Calculated properties

4H-SiC(0001):H (1 H per top Si), etch step (*C)3SiH + H(g) → (*C)2SiH2 + *C• (H• breaking the Si-C back bond, from the Si side), 0.98 nm² cell
functional: RPBE//r2SCAN+rVV10
remark: not checked against measurements; on the hexagonally stacked one of this polytype's two terraces
adsorption energy before reaction (negative if bound): 0.08 eV
reaction energy (from the separated reactants to the product): 0.60 eV

otherwise H-covered Si(110), reaction SiH4(g) → SiH3* + H* (dissociative adsorption) at two top atoms that surface each other across a trough (bare Si and bare Si), 1.25 nm² cell
functional: HSE06-D3(BJ)//r2SCAN+rVV10
remark: not checked against measurements
adsorption energy before reaction (negative if bound): -0.28 eV
reaction energy (from the separated reactants to the product): -2.51 eV

bare amorphous Al2O3, reaction HfCl4 → HfCl3* + Cl* (dissociative adsorption), 1.11 nm² cell
functional: RPBE//r2SCAN+rVV10
remark: not checked against measurements; one patch of a glass that a learned potential made
adsorption energy before reaction (negative if bound): -1.56 eV
reaction energy (from the separated reactants to the product): -1.65 eV

clean GaN(0001)-(2×2) with Ga adatoms, reaction PH3(g) → PH2* + H* (dissociative adsorption; PH2 goes to the Ga rest atom and H to the Ga adatom) at an adatom and the nearest rest atom (bare Ga and bare Ga), 1.05 nm² cell
functional: rev-vdW-DF2//r2SCAN+rVV10
remark: not checked against measurements
adsorption energy before reaction (negative if bound): -1.07 eV
reaction energy (from the separated reactants to the product): -1.45 eV

chlorine-passivated silicon (001) surface with 2×1 periodicity, reaction SiH4(g) + Cl* → H* + SiH3Cl(g) (exchange with a surface group; the two bonds swap partners) at a surface Ge atom next to Ge, 2.36 nm² cell
functional: r2SCAN+rVV10
remark: not checked against measurements
adsorption energy before reaction (negative if bound): -0.13 eV

α-cristobalite SiO2(101) with 4.9 single silanols per nm², etch step (*O)3HfF + HCl(g) → (*O)2HfClF···*OH (HCl adding across the Hf-O back bond; Hf in place of the reacting Si atom), 1.63 nm² cell
functional: HSE06-D3(BJ)//r2SCAN+rVV10 with a ωB97M-V cluster correction
remark: not checked against measurements; a lower adsorbed state, with the proton already passed, may exist
adsorption energy before reaction (negative if bound): -0.49 eV

InF3(01-12) surface, ligand transfer F* + SiCl4 → Cl* + SiFCl3, which hands Cl to a top In atom (originally bonded to 6 F), 1.17 nm² cell
functional: ωB97M-V//r2SCAN+rVV10
remark: not checked against measurements
adsorption energy before reaction (negative if bound): -0.46 eV
reaction energy (from the separated reactants to the separated products): -0.85 eV
reaction energy (from the separated reactants to the adsorbed products, before desorption): -1.07 eV
desorption energy of the gaseous product: 0.21 eV

clean Ge(001)-(2×1) under −1.5% biaxial strain, reaction AsH3(g) → AsH2* + H* (dissociative adsorption) at the two atoms of one dimer (bare Ge and bare Ge), 2.48 nm² cell
functional: HSE06-D3(BJ)//r2SCAN+rVV10
remark: not checked against measurements
adsorption energy before reaction (negative if bound): -0.99 eV
reaction energy (from the separated reactants to the product): -1.83 eV

fluorinated wurtzite ZnO (10-10) surface with an F coverage of 11.9 nm⁻², ligand transfer F* + SOCl2 → Cl* + SOFCl, which hands Cl to a top Zn atom (originally bonded to 4 F and 1 O), 1.34 nm² cell
functional: rev-vdW-DF2//r2SCAN+rVV10
remark: not checked against measurements; the surface is metastable, as it has a lower form
adsorption energy before reaction (negative if bound): -0.32 eV
reaction energy (from the separated reactants to the adsorbed products, before desorption): 0.01 eV
reaction energy (from the separated reactants to the separated products, in the surface's lowest form found): -0.53 eV

bare monoclinic HfO2(-111), etch step PF3(g) → F (on 1 Hf) + PF2 (on 2 Hf and 1 O) (PF3 breaking its P-F bond), 1.31 nm² cell
functional: rev-vdW-DF2//r2SCAN+rVV10
remark: not checked against measurements; the path starts from an adduct
adsorption energy before reaction (negative if bound): -1.12 eV

β-Si3N4(0001) with surface group densities of 6.0 nm⁻² for OH and 6.0 nm⁻² for NH, etch step (*N)2(*NH)Si(OH) + H2O(g) → (*N)(*NH)Si(OH)2 + *NH (H2O breaking the Si-N back bond (to *N)), 1.50 nm² cell
functional: HSE06-D3(BJ)//r2SCAN+rVV10
remark: not checked against measurements; the surface is metastable, as it has a lower form
adsorption energy before reaction (negative if bound): -0.58 eV
reaction energy (from the separated reactants to the product): 0.61 eV
reaction energy (from the separated reactants to the product, at the best site found): 0.11 eV

fluorinated β-Ga2O3(010) with 11.6 F/nm², ligand transfer F* + SiHCl(CH3)2 → Cl* + SiHF(CH3)2, which hands Cl to a top Ga atom (originally bonded to 3 F and 2 O), 1.37 nm² cell
functional: rev-vdW-DF2//r2SCAN+rVV10
remark: not checked against measurements; the surface is metastable, as it has a lower form
adsorption energy before reaction (negative if bound): -0.89 eV
reaction energy (from the separated reactants to the adsorbed products, before desorption): -0.37 eV

clean GaAs (110), reaction Mg(C5H5)2(g) → MgC5H5* + C5H5* (dissociative adsorption; MgC5H5 goes to the As atom and C5H5 to the Ga atom) at two bonded surface atoms (bare Ga and bare As), 1.35 nm² cell
functional: HSE06-D3(BJ)//r2SCAN+rVV10
remark: not checked against measurements
adsorption energy before reaction (negative if bound): -0.98 eV
reaction energy (from the separated reactants to the product): -1.10 eV